DFT-HSE06 run on Al2GaZr (I4/mmm), neutral Al vacancy, vs. pure elements, 36 atoms/cell (remark: doubtful: it includes the strain energy of another functional's geometry) finished: formation energy E_f = 2.8 eV
DFT (LDA) run on Co12MoNbTa2 (C2), neutral Co vacancy (site 1 of 6), vs. pure elements, 32 atoms/cell (remark: doubtful: it includes the strain energy of another functional's geometry) finished: formation energy E_f = 2.4 eV
DFT-r2SCAN run on HfZrTi2Si8 (Pm), neutral Si vacancy (site 6 of 8), 24-atom cell, from the pure elements finished: formation energy E_f = 1.0 eV
SevenNet-l3i5 (machine-learned potential) run on Ac2ClNO (P3m1), neutral native N interstitial, vs. pure elements, 30 atoms/cell finished: formation energy E_f = 0.6 eV